Computed values

| Compound | Case | Functional | Remark | out-of-plane IR intensity per cell [km/mol] |
|---|---|---|---|---|
| β-Si3N4(0001) with 6.0 NH2/nm² and 6.0 NH/nm² | band of the antisymmetric N-H stretch of NH2 bonded to Si (one mode per cell) at the reacting site before the step N-MoF5* + NH3 → N-MoF4(NH2)* + HF (earlier: MoF6 binds at N-H and loses F as HF; one surface proton had also moved), A_cell = 1.5 nm² | GGA-PBEsol | not checked against measurements | 3.4 |
| α-cristobalite SiO2(101) surface with 4.9 single silanol groups per nm² | band of the bend of OH bonded to Si (mixed with the motion of the slab's own bonds; Si-O stretch of OH bonded to Si; 2 modes per cell) at the reacting site before the step O-H* + RuCp2 → O-Ru(C5H5)* + CpH, A_cell = 1.6 nm² | r2SCAN+rVV10 | not checked against measurements | 2.3 |